Simulation summary

Formula; Space group; Case; Functional; Remark; Result
4H-CSi; P6_3mc; Al–C defect pair (Al_Si–C_i), 4H polytype, charge 0, Cs symmetry, local vibrational mode: the 2nd highest of 2, in a phonon gap; r²SCAN; its lab check passed, but had no case like this; harmonic isotope shift ν(¹³C) − ν(¹²C) for substitution of the defect C atom -6.1 cm^-1
IrSi(011) surface reaction SiH2OC(CH3)(CHC(CH3)(O)) → SiHOC(CH3)(CHC(CH3)(O)) + H (all species adsorbed, Si termination, axes b < a < c); -; -; rev-vdW-DF2; -; "length of the breaking Si-H bond in the transition state 2.50 Å; magnitude of the imaginary vibrational wavenumber at the saddle point, slab kept rigid 336 cm^-1; q_ads(TS), net Bader charge -0.61 e; change in forward activation energy on including zero-point energy -0.05 eV"